Simulation summary

crystal & symmetry & method & result \\
\hline
Hg8 Pd20 Ta11 & Immm & r2SCAN+rVV10 & ΔEf -0.31 eV/atom \\
F8 H2 K1 Y3 & F-43m & HSE06 & computed Eg (direct) 6.72 eV; density 3.99 g/cm^3 \\